[DFT (PBEsol)] KNaAuAsO4 [I-4] (remark: doubtful: the cell and its end members may not have kept one structure): energy of mixing from KNa2AsO4 and KAu2AsO4 in the I-42m structure = 4.897 meV/atom